First-principles data

strontium titanium oxide (SrTiO3) [No. 221], same cell size and shape as SrFeO3 by r2SCAN → calculated Eg^dir 2.691 eV; vs expt.: unstrained SrTiO3 (cubic perovskite, Pm-3m): smallest direct gap = 3.75 eV (Γ-Γ)
MgZn2O3 [Cm], -1% biaxial strain in the (010) plane by rigid-ion Morse (force field) → energy difference ΔE with respect to the unstrained lattice 0.968 meV atom⁻¹, mean in-plane stress (negative in compression) -1.267 GPa